Calculated properties

PBEsol at r²SCAN's lattice predicts that the Be-vacancy pair (Be_{Ga}–v_{As}) in zinc-blende gallium arsenide (Cs-symmetric defect, net charge 0) has a mean distance from Be to 3 As neighbours (for the defect's Be, 64-site cell, one k-point) of 2.213 Å. HSE06 at r²SCAN's lattice gives the Be-vacancy pair (Be_{Ga}–v_{As}) in CuAu-I ordered InGaAs₂ (layer-by-layer In/Ga ordering on (001) in place of the nearly random real alloy, charge q = +2, Cs-symmetric) a mean distance from Be to 3 As neighbours (for the defect's Be, 64-site cell, one k-point) of 2.229 Å.